First-principles data

compound, symmetry, case, functional, result
Hf₃Zr₂C₃N₂, Cm, "B_{C} (site 3 of 3), 1 in every 9 substituted", DFT-r2SCAN, N(E) within ~0.4 eV of EF 0.199 states/eV per atom
Ge₂SnTe₄, P-1, "Sb_{Ge}, 1 in every 10 substituted", DFT-HSE06, N(E) within ~0.4 eV of EF 0.321 states/eV per atom
Ti4RuCoCu2, P4mm, "neutral Ti-on-Ru antisite, 32-atom cell", DFT-PBEsol, N(E) within ~0.4 eV of EF 0.921 states/eV per atom; total magnetization of the cell 0.000 μ_B; maximum atom-resolved spin moment 0.000 μ_B
Y2IrPt3Al4, P-4m2, -, DFT-r2SCAN, N(E) within ~0.4 eV of EF 0.509 states/eV per atom
Ta₂Nb₃C₂N₃, P3m1, "P_{C} (next to 6 Ta), 1 in every 8 substituted", DFT-HSE06, N(E) within ~0.4 eV of EF 0.357 states/eV per atom
MnNi₄Si₆, I-42m, -, WC, N(E) within ~0.4 eV of EF 0.394 states/eV per atom; electron spin polarization in an energy window around EF -14.41 %; maximum atom-resolved spin moment 3.504 μ_B
Fe₂Pt₂Ni₃, I4/mmm, "Pb_{Pt}, 1 in every 10 substituted", DFT-r2SCAN, N(E) within ~0.4 eV of EF 0.918 states/eV per atom; electron spin polarization in an energy window around EF -64.50 %; total magnetization of the cell 43.87 μ_B; maximum atom-resolved spin moment 3.144 μ_B
AgAu₂InSb₂, P-4m2, "neutral Va_{Au}, 24 atoms/cell", DFT-r2SCAN, N(E) within ~0.4 eV of EF 0.373 states/eV per atom